Computed values

r2SCAN+rVV10 gives the reaction P=O + H2 → P(H)-OH of one molecule with one P=O bond in glassy phosphosilicate network of composition Si32P4O74 with 0.125 P atoms per Si (reaction at one representative 1.45 Å bond, the attacked phosphorus lying 1.45, 1.57, 1.58 and 1.58 Å from its four bonded O atoms, the double-bonded oxygen joined to 1 P) (remark: this method missed its lab check on reaction energies; the glass is a bond-switching model) a ΔGr (T = 25 °C, pi = 1 bar for every gas) of 1.16 eV, a ΔGr (T = 400 °C, pi = 1 bar for every gas) of 1.66 eV and a ΔGr (T = 900 °C, pi = 1 bar for every gas) of 2.34 eV. r2SCAN+rVV10 predicts that the reaction Se-Se + HBr → Se-Br + H-Se of one molecule with one Se-Se bond in a-GeSe2 (at one typical 2.34 Å bond, attacked Se bonded to 1 Se and 1 Ge, leaving Se bonded to 1 Se and 1 Ge at 102° to the bond) (remark: this method missed its lab check on reaction energies; a learned potential made the glass; the attacked bond doesn't fully break) has a ΔGr (T = 25 °C, pi = 1 bar for every gas) of 0.83 eV, a ΔGr (T = 400 °C, pi = 1 bar for every gas) of 1.36 eV and a ΔGr (T = 900 °C, pi = 1 bar for every gas) of 2.04 eV. r2SCAN+rVV10 gives the reaction P=O + HCl → P(Cl)-OH of one molecule with one P=O bond in borophosphosilicate glass (BPSG) with 3 B and 2 P atoms per 14 Si atoms (Si28B6P4O75 cell) (reaction at one representative 1.45 Å bond, the attacked phosphorus lying 1.45, 1.56, 1.56 and 1.58 Å from its four bonded O atoms, the double-bonded oxygen joined to 1 P) (remark: this method missed its lab check on reaction energies; the glass is a bond-switching model; includes a lasting rearrangement of the glass) a ΔGr (T = 25 °C, pi = 1 bar for every gas) of 1.22 eV, a ΔGr (T = 400 °C, pi = 1 bar for every gas) of 1.80 eV and a ΔGr (T = 900 °C, pi = 1 bar for every gas) of 2.55 eV. r2SCAN+rVV10 predicts that the reaction Si-H + H2S → Si-SH + H2 of one molecule with one Si-H bond in H12Si108 model of a-Si:H with 10% H (single 1.49 Å Si–H bond, a low-TS choice, attacked Si linked to 1 H and 3 Si, leaving H linked to 1 Si) (remark: this method missed its lab check on reaction energies; a learned potential made the glass; some cells of the glass have a lower form) has a Gibbs free energy of reaction at 25 °C with the byproduct released to the gas phase and each gas at 1 bar of -0.36 eV, a Gibbs free energy of reaction at 400 °C with the byproduct released to the gas phase and each gas at 1 bar of -0.25 eV and a Gibbs free energy of reaction at 900 °C with the byproduct released to the gas phase and each gas at 1 bar of -0.16 eV. r2SCAN+rVV10 predicts that the reaction Si-O + H2 → Si-H + H-O of one molecule with one Si-O bond in a-Zn2SiO4 (single site chosen for a low-energy product: bond length 1.65 Å, Si under attack bound to 4 O, departing O bound to 1 Si and 2 Zn with angles of 91° and 111° to that bond) (remark: this method missed its lab check on reaction energies; a learned potential made the glass; other bonds change too; the search is unsure in glasses with a metal; reducing the cations instead may be far more favourable) has a ΔGr (T = 25 °C, pi = 1 bar for every gas) of 0.80 eV, a ΔGr (T = 400 °C, pi = 1 bar for every gas) of 1.29 eV and a ΔGr (T = 900 °C, pi = 1 bar for every gas) of 1.96 eV. r2SCAN+rVV10 gives the reaction Si-O + CH3OH → Si-OCH3 + H-O of one molecule with one Si-O bond in Si36O75H6 model of amorphous SiO2 with a 1:6 OH-to-Si ratio (attack on the Si of an SiO4 unit at one 1.63 Å bond chosen for a low saddle point, leaving O shared by 2 Si with a bridging angle of 138°) (remark: this method missed its lab check on reaction energies; the glass is a bond-switching model) a ΔGr (T = 25 °C, pi = 1 bar for every gas) of 0.17 eV, a ΔGr (T = 400 °C, pi = 1 bar for every gas) of 0.82 eV and a ΔGr (T = 900 °C, pi = 1 bar for every gas) of 1.63 eV. r2SCAN+rVV10 predicts that the reaction Zn-O + HCl → Zn-Cl + H-O of one molecule with one Zn-O bond in a-InGaZnO4 (one reaction site selected for a low transition state, bond length 2.05 Å, 4 O on the attacked Zn, 2 Ga and 2 Zn on the leaving O, angles to that bond at O of 99°, 113° and 126°) (remark: this method missed its lab check on reaction energies; a learned potential made the glass; other bonds change too; the search is unsure in glasses with a metal; the molecule falls apart with no barrier) has a ΔGr (T = 25 °C, pi = 1 bar for every gas) of 0.19 eV, a ΔGr (T = 400 °C, pi = 1 bar for every gas) of 0.78 eV and a ΔGr (T = 900 °C, pi = 1 bar for every gas) of 1.54 eV. r2SCAN+rVV10 predicts that the reaction Si-CH3 + HBr → Si-Br + CH4 of one molecule with one Si-CH3 bond in organosilicate glass (SiCOH) in porous form (methyl:Si = 2:3, cell formula Si27C18O45H54) (at a typical Si–C linkage of 1.84 Å, target Si bonded to 3 O and 1 C, leaving C to 3 H and 1 Si, with Si–C–X angles of 110°, 110° and 112°) (remark: this method missed its lab check on reaction energies; the glass is a bond-switching model) has a Gibbs free energy of reaction at 25 °C with the byproduct released to the gas phase and each gas at 1 bar of -0.86 eV, a Gibbs free energy of reaction at 400 °C with the byproduct released to the gas phase and each gas at 1 bar of -0.82 eV and a Gibbs free energy of reaction at 900 °C with the byproduct released to the gas phase and each gas at 1 bar of -0.73 eV.